According to r²SCAN+D3(BJ), trigonal Mg2S2Sc2Se3 [P-3m1, no. 164] has a directionally averaged hole effective mass (harmonic mean) of 0.725 m₀. At the DFT-PBEsol level, tetragonal lithium indium oxide LiInO2 [I-42d, no. 122] shows a directionally averaged hole effective mass (harmonic mean) of 0.837 m₀, a Hill shear modulus of 22.35 GPa, an aggregate Young's modulus Y (VRH) of 60.82 GPa, an elastic stiffness constant C11 of 75.44 GPa and an elastic stiffness constant C12 of 67.92 GPa. According to DFT (LDA), tetragonal ordered Zr0.5Ti0.5PtSi [P-4m2, no. 115] has a directionally averaged hole effective mass (harmonic mean) of 0.623 m₀, a Hill shear modulus of 72.69 GPa, an aggregate Young's modulus Y (VRH) of 192.3 GPa, an elastic stiffness constant C11 of 290.2 GPa and an elastic stiffness constant C12 of 106.7 GPa. According to optB88-vdW, monoclinic Ga2Na2O2SSe [Pm, no. 6] has a directionally averaged hole effective mass (harmonic mean) of 0.691 m₀. According to r²SCAN+D3(BJ)-ATM, MgZn2SSe2 [Cm] has a directionally averaged hole effective mass (harmonic mean) of 0.436 m₀. At the DFT-PBEsol level, rhombohedral rubidium aluminum indium iodide RbAlIn2I6 [R3, no. 146] shows a directionally averaged hole effective mass (harmonic mean) of 0.912 m₀, an elastic stiffness constant C11 of 16.76 GPa, an elastic stiffness constant C12 of 15.66 GPa, an elastic stiffness constant C13 of 11.09 GPa and an elastic stiffness constant C33 of 12.68 GPa. At the DFT-PBEsol level, orthorhombic ordered K0.25Rb0.75BrF [Amm2, no. 38] shows a directionally averaged hole effective mass (harmonic mean) of 2.178 m₀, a Hill shear modulus of 8.18 GPa, an aggregate Young's modulus Y (VRH) of 21.81 GPa, a highest Γ-point phonon frequency of the simulation cell of 299.7 cm^-1, a νH of 0.333 and a polycrystalline longitudinal sound velocity of 2.960 km/s. At the DFT-PBEsol level, trigonal cadmium mercury zinc sulfide CdHg3Zn2S6 [P3m1, no. 156] (remark: doubtful: the gap is so narrow that the bands may be inverted) shows a directionally averaged hole effective mass (harmonic mean) of 0.114 m₀. At the PBEsol+U level, monoclinic Cu2NiO4Si [P2/m, no. 10] (remark: doubtful) shows a directionally averaged hole effective mass (harmonic mean) of 1.997 m₀. According to rSCAN, monoclinic Ba2CaGeTe4 [P2/m, no. 10] has a directionally averaged hole effective mass (harmonic mean) of 0.491 m₀. According to rVV10, monoclinic ordered LaPtI0.75Br0.25 [Cm, no. 8] has a directionally averaged hole effective mass (harmonic mean) of 0.622 m₀, a Hill shear modulus of 11.23 GPa, an aggregate Young's modulus Y (VRH) of 30.09 GPa, a highest Γ-point phonon frequency of the simulation cell of 163.2 cm^-1, a formation energy referenced to the P-3m1 phases of LaPtI and LaPtBr of 2.118 meV atom⁻¹ and a νH of 0.340. At the DFT-r2SCAN level, monoclinic cesium rubidium indium chloride CsRb2InCl4 [P2/m, no. 10] (remark: doubtful) shows a directionally averaged hole effective mass (harmonic mean) of 2.435 m₀. According to DFT-PBEsol, rhombohedral lutetium scandium gallium nitride LuSc3GaN5 [R3m, no. 160] (remark: doubtful: the gap is so narrow that the bands may be inverted) has a directionally averaged hole effective mass (harmonic mean) of 0.564 m₀. At the DFT-r2SCAN level, monoclinic ordered In0.25Ga0.25Al0.5Sb [Cm, no. 8] shows a directionally averaged hole effective mass (harmonic mean) of 0.127 m₀ and a highest Γ-point phonon frequency of the simulation cell of 314.7 cm^-1. According to DFT-PBEsol, tetragonal AsCa4OSb [I4mm, no. 107] has a directionally averaged hole effective mass (harmonic mean) of 0.294 m₀, a Hill shear modulus of 37.35 GPa, an aggregate Young's modulus Y (VRH) of 90.96 GPa, an elastic stiffness constant C11 of 116.1 GPa and an elastic stiffness constant C12 of 28.54 GPa. At the vdW-DF level, KNaAu2Te2 [Amm2] shows a directionally averaged hole effective mass (harmonic mean) of 0.735 m₀. At the r²SCAN+rVV10 level, MgGeZn2S4 [Pmm2] shows a directionally averaged hole effective mass (harmonic mean) of 0.746 m₀. At the r²SCAN+D4 level, tetragonal beryllium mercury zinc telluride BeHgZn2Te4 [P-4m2, no. 115] shows a directionally averaged hole effective mass (harmonic mean) of 0.223 m₀. According to DFT-PBEsol, AgTlGeCl6 [P312] has a directionally averaged hole effective mass (harmonic mean) of 1.401 m₀, a Hill shear modulus of 5.29 GPa, an aggregate Young's modulus Y (VRH) of 14.54 GPa, an elastic stiffness constant C11 of 34.56 GPa and an elastic stiffness constant C12 of 24.47 GPa. At the DFT-r2SCAN level, rhombohedral Al7As2P4Sb [R3m, no. 160] shows a directionally averaged hole effective mass (harmonic mean) of 0.298 m₀. At the DFT-PBEsol level, tetragonal Al3AsP2 [I-4m2, no. 119] shows a directionally averaged hole effective mass (harmonic mean) of 0.303 m₀, a Hill shear modulus of 43.77 GPa, an aggregate Young's modulus Y (VRH) of 111.4 GPa, an elastic stiffness constant C11 of 149.1 GPa and an elastic stiffness constant C12 of 34.86 GPa. According to DFT-r2SCAN, monoclinic ordered Hg0.25Zn0.75Te0.75S0.25 [Cm, no. 8] has a directionally averaged hole effective mass (harmonic mean) of 0.247 m₀ and a formation energy referenced to the Cm phases of HgZn3S4 and HgZn3Te4 of 40.94 meV atom⁻¹. At the DFT-r2SCAN level, tetragonal ordered LiGa0.5Al0.5Se2 [I-42m, no. 121] (remark: doubtful) shows a directionally averaged hole effective mass (harmonic mean) of 1.097 m₀. At the rev-vdW-DF2 level, rhombohedral AuCNS [R3m, no. 160] shows a directionally averaged hole effective mass (harmonic mean) of 0.555 m₀.